Simulation summary

## low-density amorphous InGaZnO4 (5.24 g/cm³), O atom (bonded to 3 Ga; 3.04 Å from the defect) at an O vacancy holding one H (charge -1; as H on metal; the missing O was bonded to 2 In and 1 Ga; nearest metals In at 1.6 Å, In at 2.0 Å, In at 2.9 Å, In at 3.5 Å and Ga at 3.5 Å)
LAK on r2SCAN geometries results
remark: such values missed their lab check; a learned potential made the glass; metals trap two of the electrons, and in HSE06 such forms are almost never as stable as charge +1
oxygen-17 quadrupolar coupling C_Q: 5.31 MHz

## a-InGaZnO (In:Ga:Zn = 2:1:1), O atom (bonded to 2 In, 1 Ga and 1 Zn; 3.32 Å from the defect) at an O vacancy (charge 0; the missing O was bonded to 1 In and 2 Ga; nearest metals Ga at 1.6 Å, Ga at 1.6 Å, In at 2.1 Å, Zn at 3.2 Å and In at 3.2 Å)
HSE06 on r2SCAN geometries results
remark: such values missed their lab check; a learned potential made the glass
oxygen-17 quadrupolar coupling C_Q: -2.66 MHz

## amorphous In-Ga-Zn oxide (In:Ga:Zn = 1:3:2), O atom (bonded to 1 In, 1 Ga and 1 Zn; 3.75 Å from the defect) at an O vacancy (charge +2; the missing O was bonded to 3 Ga; nearest metals Ga at 2.3 Å, Ga at 2.6 Å, Ga at 2.8 Å, Ga at 2.8 Å and Zn at 2.9 Å)
HSE06 on r2SCAN geometries results
remark: such values missed their lab check; a learned potential made the glass
oxygen-17 quadrupolar coupling C_Q: 5.33 MHz

## a-InGaZnO (In:Ga:Zn = 1:4:1), O atom (bonded to 2 Ga and 1 Zn; 2.91 Å from the defect) at an O vacancy holding one H (charge -1; as H on metal; the missing O was bonded to 3 Ga; nearest metals Ga at 1.8 Å, Ga at 2.2 Å, Ga at 2.4 Å, Ga at 2.8 Å and Zn at 3.2 Å)
LAK on r2SCAN geometries results
remark: such values missed their lab check; a learned potential made the glass; it may ionize in a larger cell; metals trap two of the electrons, and in HSE06 such forms are almost never as stable as charge +1
oxygen-17 quadrupolar coupling C_Q: 3.99 MHz

## non-crystalline In-Zn oxide of metal composition In:Zn = 1:3, O atom (bonded to 4 Zn; 2.03 Å from the defect) at interstitial H (charge -1; as a hydroxyl; nearest metals Zn at 2.3 Å, Zn at 2.5 Å, Zn at 2.6 Å, In at 2.7 Å and Zn at 3.0 Å)
LAK on r2SCAN geometries results
remark: such values missed their lab check; a learned potential made the glass; it may ionize in a larger cell; metals trap two of the electrons, and in HSE06 such forms are almost never as stable as charge +1
oxygen-17 quadrupolar coupling C_Q: -2.28 MHz

## amorphous In-Ga oxide (In:Ga = 3:1), O atom (bonded to 3 In at 2.05 to 2.18 Å), defect-free, quenched sample 1
r²SCAN results
remark: such values missed their lab check; a learned potential made the glass
oxygen-17 quadrupolar coupling C_Q: 5.97 MHz
quadrupole asymmetry parameter η: 0.40

## non-crystalline Ga-Zn oxide of metal composition Ga:Zn = 5:1, O atom (bonded to 1 Ga and 2 Zn; 2.83 Å from the defect) at an O vacancy holding one H (charge +1; as H on metal; the missing O was bonded to 3 Ga; nearest metals Ga at 1.7 Å, Ga at 1.8 Å, Ga at 2.2 Å, Ga at 3.5 Å and Ga at 3.5 Å)
r²SCAN results
remark: such values missed their lab check; a learned potential made the glass
oxygen-17 quadrupolar coupling C_Q: 4.72 MHz
quadrupole asymmetry parameter η: 0.82

## a-InGaZnO (In:Ga:Zn = 4:2:3), O atom (bonded to 2 In and 2 Zn; 3.68 Å from the defect) at interstitial H (charge -1; as a hydroxyl; nearest metals Zn at 2.3 Å, Ga at 2.5 Å, Zn at 2.6 Å, In at 2.8 Å and Zn at 2.9 Å)
LAK on r2SCAN geometries results
remark: such values missed their lab check; a learned potential made the glass; it may ionize in a larger cell; metals trap two of the electrons, and in HSE06 such forms are almost never as stable as charge +1; includes a lasting rearrangement of the glass
oxygen-17 quadrupolar coupling C_Q: -1.02 MHz

## amorphous In-Ga-Zn oxide (In:Ga:Zn = 5:1:3), O atom (bonded to 4 In; to 3 In and 1 Zn without the defect; 3.95 Å from the defect) at interstitial H (charge +1; as a hydroxyl; nearest metals Zn at 2.4 Å, In at 2.7 Å, In at 2.9 Å, In at 2.9 Å and In at 2.9 Å)
HSE06 on r2SCAN geometries results
remark: such values missed their lab check; a learned potential made the glass; includes a lasting rearrangement of the glass
oxygen-17 quadrupolar coupling C_Q: 2.38 MHz

## a-InGaZnO (In:Ga:Zn = 2:1:2), O atom (bonded to 1 Ga and 2 Zn; 3.18 Å from the defect) at an O vacancy (charge 0; the missing O was bonded to 2 In and 2 Zn; nearest metals Zn at 1.8 Å, In at 1.9 Å, Zn at 2.2 Å, In at 2.5 Å and In at 2.9 Å)
r²SCAN results
remark: such values missed their lab check; a learned potential made the glass; it may ionize in a larger cell
oxygen-17 quadrupolar coupling C_Q: 4.33 MHz
quadrupole asymmetry parameter η: 0.23

## non-crystalline In-Zn oxide of metal composition In:Zn = 5:1, O atom (bonded to 3 In; 2.24 Å from the defect) at an O vacancy holding two H (charge +2; as one H on metal and a hydroxyl; the missing O was bonded to 4 In and 1 Zn; nearest metals Zn at 2.0 Å, In at 2.3 Å, In at 2.6 Å, In at 2.7 Å and In at 2.8 Å)
LAK on r2SCAN geometries results
remark: such values missed their lab check; a learned potential made the glass
oxygen-17 quadrupolar coupling C_Q: 2.61 MHz

## a-InGaZnO (In:Ga:Zn = 3:1:2), O atom (bonded to 1 Ga and 2 Zn; to 2 Ga and 2 Zn without the defect; 3.69 Å from the defect) at interstitial H (charge +1; as a hydroxyl; nearest metals In at 2.5 Å, Zn at 2.5 Å, Zn at 2.5 Å, Ga at 2.7 Å and Ga at 3.0 Å)
r²SCAN results
remark: such values missed their lab check; a learned potential made the glass
oxygen-17 quadrupolar coupling C_Q: -3.44 MHz
quadrupole asymmetry parameter η: 0.87

## amorphous In-Ga-Zn oxide (In:Ga:Zn = 1:1:4), O atom (bonded to 1 In, 1 Ga and 2 Zn; 3.00 Å from the defect) at an O vacancy holding one H (charge +1; as H on metal; the missing O was bonded to 1 In and 3 Zn; nearest metals Zn at 1.7 Å, Zn at 1.9 Å, In at 2.2 Å, Zn at 2.5 Å and Ga at 3.6 Å)
HSE06 on r2SCAN geometries results
remark: such values missed their lab check; a learned potential made the glass
oxygen-17 quadrupolar coupling C_Q: 2.90 MHz

## non-crystalline Ga-Zn oxide of metal composition Ga:Zn = 2:1, O atom (bonded to 2 Ga and 2 Zn at 1.87 to 2.09 Å), defect-free, quenched sample 2
HSE06 on r2SCAN geometries results
remark: such values missed their lab check; a learned potential made the glass
oxygen-17 quadrupolar coupling C_Q: 3.53 MHz

## non-crystalline In-Ga oxide of metal composition In:Ga = 1:1, O atom (bonded to 3 Ga; 3.10 Å from the defect) at an O vacancy (charge 0; the missing O was bonded to 3 Ga; nearest metals Ga at 1.5 Å, Ga at 1.7 Å, Ga at 2.5 Å, In at 3.0 Å and Ga at 3.3 Å)
HSE06 on r2SCAN geometries results
remark: such values missed their lab check; a learned potential made the glass
oxygen-17 quadrupolar coupling C_Q: 6.80 MHz

## glassy In2O3, O atom (bonded to 4 In at 2.14 to 2.24 Å), defect-free, quenched sample 3
r²SCAN results
remark: such values missed their lab check; a learned potential made the glass
oxygen-17 quadrupolar coupling C_Q: -1.67 MHz
quadrupole asymmetry parameter η: 0.61